Co6Dy6P17 (I-43m, #217) | DFT (PBE) (remark: 4f levels left out) | calculated Eg sampled on the k-grid (possibly larger than the full-zone gap, set to 0 when less than 0.1 eV) 0.00 eV
CaNi6As4 (P-6m2) | DFT (PBE) | calculated Eg sampled on the k-grid (possibly larger than the full-zone gap, set to 0 when less than 0.1 eV) 0.00 eV
CoZnKF6 (C2/m, #12) | PBE+U | calculated Eg sampled on the k-grid (possibly larger than the full-zone gap, set to 0 when less than 0.1 eV) 1.40 eV
MnCrZr (Amm2, #38) | DFT (PBE) | calculated Eg sampled on the k-grid (possibly larger than the full-zone gap, set to 0 when less than 0.1 eV) 0.00 eV
Cr2SrSiO6 (Cc, #9) | r2SCAN meta-GGA | calculated Eg sampled on the k-grid (possibly larger than the full-zone gap, set to 0 when less than 0.1 eV) 0.59 eV
CoCdF4 (I4_1/a, #88) | PBE+U | calculated Eg sampled on the k-grid (possibly larger than the full-zone gap, set to 0 when less than 0.1 eV) 2.48 eV
InV2Sr5O10 (I4/mmm, #139) | r2SCAN meta-GGA | calculated Eg sampled on the k-grid (possibly larger than the full-zone gap, set to 0 when less than 0.1 eV) 0.00 eV
CoScCa2O5 (Ima2, #46) | r2SCAN meta-GGA | calculated Eg sampled on the k-grid (possibly larger than the full-zone gap, set to 0 when less than 0.1 eV) 0.88 eV